r²SCAN run on LaGeF (Cmcm) finished: minimum Ge–Ge interatomic distance = 2.48 Å, dNN(La–F) = 2.59 Å
r²SCAN run on Ti₂CuBi₃ intermetallic (P4̄m2) finished: dNN(Cu–Bi) = 2.77 Å, dNN(Ti–Bi) = 2.92 Å
r2SCAN+rVV10 run on Ta₂Te₂Se (C2/m) finished: dNN(Ta–Se) = 2.70 Å, dNN(Ta–Te) = 2.80 Å
r²SCAN run on CaAl intermetallic (Pmmn) finished: minimum Al–Al interatomic distance = 2.73 Å, dNN(Ca–Al) = 3.16 Å
r²SCAN run on Ni2SbTe (Pbcm) finished: minimum Ni–Ni interatomic distance = 2.60 Å, dNN(Ni–Sb) = 2.60 Å, dNN(Ni–Te) = 2.61 Å
r²SCAN run on Ti2RuRh (Fm-3m) finished: dNN(Ti–Rh) = 2.66 Å, dNN(Ti–Ru) = 2.66 Å
r²SCAN run on Ti₄C₃Bi (R3̄m) finished: dNN(Ti–C) = 2.07 Å, dNN(Ti–Bi) = 3.11 Å
r²SCAN run on Pd3In2 (P63/mmc) finished: dNN(Pd–In) = 2.72 Å
r²SCAN run on FeNiAu₂ intermetallic (P4mm) finished: dNN(Fe–Ni) = 2.41 Å, dNN(Ni–Au) = 2.68 Å, dNN(Fe–Au) = 2.73 Å
r²SCAN run on tricopper silicide (I4/mmm) finished: minimum Cu–Cu interatomic distance = 2.54 Å, dNN(Cu–Si) = 2.54 Å
r²SCAN run on cesium praseodymium tungsten oxide CsPrW₂O₈ (C2/c) finished: dNN(W–O) = 1.77 Å, dNN(Pr–O) = 2.42 Å, dNN(Cs–O) = 3.00 Å
r2SCAN+U+rVV10 run on RbMoH₂Cl₈ (P1̄) finished: dNN(H–Cl) = 1.30 Å, dNN(Mo–Cl) = 2.33 Å, dNN(Rb–Cl) = 3.25 Å
r²SCAN run on Ba3MgPt2O9 (P63/mmc) finished: dNN(Pt–O) = 1.95 Å, dNN(Mg–O) = 2.06 Å, dNN(Ba–O) = 2.89 Å
r²SCAN run on Ca2Cu2Ag (P4/mbm) finished: minimum Cu–Cu interatomic distance = 2.40 Å, dNN(Ca–Cu) = 2.91 Å, dNN(Cu–Ag) = 2.91 Å
r²SCAN run on lithium scandium neptunium selenide Li₃Sc₂NpSe₆ (C2/m) finished: dNN(Li–Se) = 2.70 Å, dNN(Sc–Se) = 2.73 Å, dNN(Np–Se) = 2.89 Å
r2SCAN+rVV10 run on sodium silver chloride NaAg₅Cl₈ (I4̄) finished: dNN(Ag–Cl) = 2.53 Å, dNN(Na–Cl) = 2.66 Å
r²SCAN run on lanthanum nickel palladium silicide La₂Ni₃PdSi₄ (P4̄m2) finished: dNN(Ni–Si) = 2.36 Å, dNN(Pd–Si) = 2.43 Å, dNN(La–Si) = 3.14 Å
r²SCAN run on Fe₅Ir intermetallic (Cmmm) finished: minimum Fe–Fe interatomic distance = 2.49 Å, dNN(Fe–Ir) = 2.53 Å
r2SCAN+rVV10 run on C₁₅H₁₁Br₂CuN₂O (P1̄) finished: dNN(Cu–Br) = 2.39 Å
r2SCAN+U run on titanium vanadium oxide TiVO₄ (C222₁) finished: dNN(V–O) = 1.85 Å, dNN(Ti–O) = 1.87 Å
r²SCAN run on TiMn₂Co intermetallic (F4̄3m) finished: minimum Mn–Mn interatomic distance = 2.59 Å, dNN(Ti–Co) = 2.59 Å, dNN(Ti–Mn) = 2.59 Å
r2SCAN+rVV10 run on potassium palladium antimonide K₂PdSb₂ (Cmcm) finished: dNN(Pd–Sb) = 2.66 Å, dNN(K–Pd) = 3.25 Å, dNN(K–Sb) = 3.49 Å
r²SCAN run on Sr2Mg6Ga3 (P-62m) finished: dNN(Mg–Ga) = 2.71 Å, dNN(Sr–Mg) = 3.46 Å
r²SCAN run on Hf₃MnFe₈ intermetallic (R3m) finished: minimum Fe–Fe interatomic distance = 2.44 Å, dNN(Hf–Fe) = 2.81 Å, dNN(Mn–Fe) = 2.86 Å